Simulation summary

β-NaFeO2-type MgSiN2, Na atom occupying a Mg lattice site, 1 in every 8 substituted; LDA+U (remark: doubtful: the moment doesn't fit the electron count, so bands are partly filled on this k-mesh); net magnetic moment of the simulation cell (spin only): 0.850 μB; maximum local spin moment: 0.184 μB
Cd3Zn2S5 (space group C2), (100) surface, 8.9 Å film; HISS; computed minimum direct energy gap: 2.758 eV
Sc2Te3 (space group P2_1/m, monoclinic), (010) slab, slab thickness = 6.1 Å; PBEsol; computed minimum direct energy gap: 0.689 eV
Cs2GeI4 (space group I4/mmm, tetragonal), (100) slab, slab thickness = 5.8 Å; r2SCAN; surface energy γ: 0.11 J/m^2
Y2Pt3CuGa4 (space group C222, orthorhombic); HSE12s; electronic density of states near the Fermi level (within about 0.4 eV): 0.434 states/eV per atom
In2Ga2P3As (space group Pm, monoclinic), neutral P vacancy (site 6 of 6), 32-atom supercell, elemental reference states; TM (remark: doubtful: it includes the strain energy of another functional's geometry); formation enthalpy: 2.26 eV
TiTaNb (space group P3m1, trigonal), neutral antisite Ta on the Nb sublattice, 27-atom supercell, elemental reference states; PBEsol; formation enthalpy: 0.06 eV
W3Mo3Al2 (space group Pmm2), Hf substituting for W (site 1 of 2), 1 in 12; PBEsol; substitution energy E_sub: -0.10 eV
AlP (space group P42/mnm), (001) surface, 15.6 Å film; HISS; ionization energy: 6.33 eV
Pd8Ag (space group I4/mmm, tetragonal), (100) slab, slab thickness = 8.3 Å; r2SCAN; ⟨dNN⟩: 2.703 Å; slab thickness d between the centres of the outermost atoms: 6.813 Å; min. internuclear distance: 2.692 Å
PbSiO3 (space group Pm-3m, cubic); HSE06; computed bandgap energy: 2.82 eV
Y2Co3AlGe4 (space group P-4m2); r2SCAN; electronic density of states near the Fermi level (within about 0.4 eV): 0.553 states/eV per atom; spin polarization near EF: -20.97 %; maximum local spin moment: 1.152 μB
RhCo2Ni2Al5 (space group P4/mmm, tetragonal); PBEsol; a: 2.864 Å; c-axis lattice parameter: 14.45 Å; theoretical density: 6.630 g cm⁻³; ⟨dNN⟩: 2.475 Å; min. internuclear distance: 2.454 Å
Co4Ni3 (space group Immm, orthorhombic), (100) slab, slab thickness = 3.6 Å; MEAM (force field); surface energy γ: 2.02 J/m^2
TiNb6Ga (space group Amm2, orthorhombic), Zr atom occupying a Ti lattice site, 1 in every 4 substituted; r²SCAN+SOC (remark: doubtful: it includes the strain energy of another functional's geometry); substitution energy E_sub: 0.18 eV
Ti2CoAl (space group R3m, rhombohedral), (11-20) slab, slab thickness = 8.5 Å; r2SCAN (remark: doubtful); WF: 3.29 eV